{"formula": "Sc₂Rh₄GaAl intermetallic", "sg": "P4/mmm, No. 123", "xc": "r2SCAN meta-GGA", "stiffness coefficient c11 [GPa]": 302, "stiffness coefficient c12 [GPa]": 122, "stiffness coefficient c13 [GPa]": 116, "stiffness coefficient c33 [GPa]": 309, "stiffness coefficient c44 [GPa]": 90.2, "stiffness coefficient c66 [GPa]": 97.1}
{"formula": "Ba₂As₆O₁₁", "sg": "P1, No. 1", "xc": "r2SCAN meta-GGA", "stiffness coefficient c45 [GPa]": 1.1, "stiffness coefficient c46 [GPa]": -1.3, "stiffness coefficient c56 [GPa]": -5.3}
{"formula": "lanthanum bismuth indium telluride (LaBiIn₂Te₄)", "sg": "P2/m, No. 10", "xc": "r2SCAN+rVV10", "stiffness coefficient c44 [GPa]": 31.2, "stiffness coefficient c55 [GPa]": 31.3, "stiffness coefficient c66 [GPa]": 21.1, "stiffness coefficient c15 [GPa]": -16.0, "stiffness coefficient c25 [GPa]": 16.2, "stiffness coefficient c35 [GPa]": 1.1}
{"formula": "ZrWIr6", "sg": "P-6m2", "xc": "r2SCAN meta-GGA", "stiffness coefficient c11 [GPa]": 593, "stiffness coefficient c12 [GPa]": 197, "stiffness coefficient c13 [GPa]": 185, "stiffness coefficient c33 [GPa]": 663, "stiffness coefficient c44 [GPa]": 167}